Simulation summary

In3PAs2 (Imm2) / DFT (PBEsol) / energy of formation -0.2 eV per atom
Sc2CuGa3 (P3m1) / PET-OMAD-S (machine-learned potential) / energy of formation -0.6 eV per atom
Ga2Al4N3As3 (P3m1) / MACE-MPA-0 (machine-learned potential) / energy of formation -0.4 eV per atom
HgCd₅Se₃Te₃ (Pm) / DFT (r2SCAN) / energy of formation -0.6 eV per atom